With PBEsol on HSE06 geometries, we obtain for a Zr atom occupying an Al lattice site complexed with a La atom occupying an Al lattice site in alpha-aluminum oxide (charge -1, spin 1, about C1 symmetry, nucleus: Al with 6 O at 1.83 to 2.03 Å, 3.53 Å from the atom with the most spin) a ²⁷Al nuclear quadrupole coupling constant (NQCC) of -7.66 MHz and a N↑ − N↓ in the atom's Voronoi cell of 0.006 electrons.
With r²SCAN+rVV10, we obtain for ZB Al0.67Sc0.33N containing 4.17% magnesium and 4.17% silicon (cation basis) (stress-free, one quasi-random Al28Sc16Si2Mg2N48 cell) (remark: not checked against measurements) an energy relative to the wurtzite phase of 96.5 meV per formula unit.
Calculations on Ge on Si's site next to a vacancy of C in 4H-SiC in P63mc (on the hexagonal site of Si and the quasi-cubic site of C, net spin 0 μB at charge 0 and 1 μB at charge -1, in a metastable form at charge -1) with DD-r²SCAN (remark: such values missed their lab check) yield an E_rel (q = 0, from the q = -1 geometry) of 0.58 eV, a S (q = 0, from the q = -1 geometry) of 15, a 1D effective phonon energy ħΩ, charge 0, 0/-1 CCD of 34 meV, an E_rel (q = -1, from the q = 0 geometry) of 0.55 eV, a S (q = -1, from the q = 0 geometry) of 15 and a 1D effective phonon energy ħΩ, charge -1, 0/-1 CCD of 33 meV.
With B3LYP-D4/C-PCM, we obtain for the second intermediate in the aqueous cleavage of the Si-N bond of SiF3-NHSiF3 (a cluster model of silicon nitride) by HF2⁻ (3 further explicit waters, etchant at 1 mol/L, associative path; at this point: adduct) a length of the Si–N bond to the leaving group of 1.745 angstrom, a silicon–oxygen distance in the new bond of 1.684 angstrom and an angle between the newly bound group and the leaving group at the reaction center of 124 deg.
Calculations on C on O's site next to a vacancy of O in HfO2 in Pca21 (charge +1, spin 1/2, on the O site with 4 Hf at a mean 2.18 Å and the O site with 4 Hf at a mean 2.18 Å, about C1 symmetry, nucleus: C with 4 Hf at 2.15 to 2.44 Å, part of the defect and with the most spin) with PBEsol on HSE06 geometries (remark: this charge is never the stable one; the electron may be partly the host's own) yield an isotropic ¹³C hyperfine coupling constant of 39.5 MHz, an axial component b of the carbon-13 hyperfine tensor (A∥ = a + 2b) of 52.1 MHz and a N↑ − N↓ in the atom's Voronoi cell of 0.631 electrons.
Calculations on an O atom (neighbours Zn at 1.93 Å (which has 3 O), Zn at 1.95 Å (4 O), Zn at 1.98 Å (5 O), Zn at 2.01 Å (4 O); 2.67 Å from the defect) at an O vacancy holding one H (charge -1; as H on metal; the missing O was bonded to 1 Ga and 3 Zn; nearest metals Zn at 1.8 Å, Zn at 1.9 Å, Ga at 2.3 Å, Zn at 2.4 Å and Zn at 3.3 Å) in amorphous Ga-Zn oxide (Ga:Zn = 1:2) with DFT (r2SCAN) (remark: not checked against measurements; a learned potential made the glass; metals trap two of the electrons, and in HSE06 such forms are almost never as stable as charge +1; includes a lasting rearrangement of the glass; without the cell's charged background, about 0.2 eV higher per unit of positive charge; with the core hole its sign may differ) yield an O 1s BE shift (initial state only) vs. mean O BE of the defect-free film of -0.36 eV and an initial-state contribution to the O 1s binding energy shift, referenced to the same atom with no defect present of 0.34 eV.
With harmonic transition-state theory on RPBE//rev-vdW-DF2, we obtain for the elementary step MoO2I2* → MoOI2* + O* on O-covered Mo(321) with 10.8 preadsorbed O atoms per nm² (1.11 nm² cell) (remark: the barrier may be far too high, as the path may not begin at the reactant's lowest pose; the saddle has no imaginary mode on a rigid slab; the layer rearranges into a higher form than its reference, and a lower one may exist; may be too fast, as any rise to the separated fragments isn't counted) a log10 of the reactive sticking coefficient at 300 °C, neglecting site blocking by the layer of -2.8.
Calculations on the aqueous cleavage of the Si-O bond of Si(OSiH3)2(CH3)-OSiH3 (a cluster model of a low-k organosilicate) by water (helped by acetic acid) (3 further explicit waters, etchant at 1 mol/L, associative path) with r²SCAN-D4/SMD//B3LYP-D4 (remark: this method missed its lab check; the change with temperature is unreliable) yield a per-bond log10 TST rate (rate in s⁻¹) for 1 M etchant at T = 80 °C of -1.3.